Simulation summary

Within r2SCAN meta-GGA, RbHfAsS (space group R3m) is found to have a net magnetic moment μ of 0.00 μB per atom.

Within r2SCAN+rVV10, GeSi2O6 (space group Pbcn) is found to have a net magnetic moment μ of 0.00 μB per atom.

Si2O3Te (space group P21) was studied in r2SCAN+rVV10, where its net magnetic moment μ equals 0.00 μB per atom.

Sr3Ru5O15(O2) (space group P-1) was studied in r2SCAN meta-GGA, where its net magnetic moment μ equals 0.00 μB per atom.

Within r2SCAN meta-GGA, Y4CoAu3Pb4 (space group P-43m) is found to have a net magnetic moment μ of 0.14 μB per atom.

ScZr2Ni2 (space group R-3) was studied in r2SCAN meta-GGA, where its net magnetic moment μ equals 0.00 μB per atom.

Li5AlH2F6 (space group P4332) was studied in PBE0, where its net magnetic moment μ equals 0.00 μB per atom.

Within r2SCAN meta-GGA, TaPt9Ga2 (space group P-3m1) is found to have a net magnetic moment μ of 0.00 μB per atom.

HfZrAl2C2N2 (space group R-3m) was studied in r2SCAN meta-GGA, where its net magnetic moment μ equals 0.00 μB per atom.

K3NaFeWO8 (space group P3m1) was studied in r2SCAN+U, where its net magnetic moment μ equals 0.00 μB per atom.

MoIr2 (space group C2/c) was studied in r2SCAN meta-GGA, where its net magnetic moment μ equals 0.00 μB per atom.

PbBiHf4N3 (space group P3m1) was studied in r2SCAN meta-GGA, where its net magnetic moment μ equals 0.00 μB per atom.

La3GaN (space group Imma) was studied in r2SCAN meta-GGA, where its net magnetic moment μ equals 0.00 μB per atom.

Within r2SCAN meta-GGA, RbSm3Hf4Sb2Te2O24 (space group P-3) (remark: 4f moments left out) is found to have a net magnetic moment μ of 0.00 μB per atom.

Rh3IrIn4 (space group Im-3m) was studied in r2SCAN+rVV10, where its net magnetic moment μ equals 0.00 μB per atom.

CuSc3O6 (space group Ibca) was studied in r2SCAN meta-GGA, where its net magnetic moment μ equals 0.00 μB per atom.

Within DFT (PBEsol), Tl2SrTi2O6 (space group I4/mmm) is found to have a net magnetic moment μ of 0.00 μB per atom.

Within r2SCAN meta-GGA, RbHf2N3 (space group P-3m1) is found to have a net magnetic moment μ of 0.00 μB per atom.

Within r2SCAN meta-GGA, NaCaPd6 (space group P4/mmm) (remark: the magnetic order is undecided) is found to have a net magnetic moment μ of 0.05 μB per atom.

HfSn3O8 (space group P2/m) was studied in r2SCAN meta-GGA, where its net magnetic moment μ equals 0.00 μB per atom.

Hf3V11C12 (space group R-3) was studied in r2SCAN meta-GGA, where its net magnetic moment μ equals 0.00 μB per atom.

Within r2SCAN+rVV10, BaSr2In4Se5 (space group P-3m1) is found to have a net magnetic moment μ of 0.00 μB per atom.

Within r2SCAN meta-GGA, Zr5TlC4Sb (space group R3m) is found to have a net magnetic moment μ of 0.00 μB per atom.

Within r2SCAN+U, Mg11Mn6Fe6O32 (space group R32) is found to have a net magnetic moment μ of 0.22 μB per atom.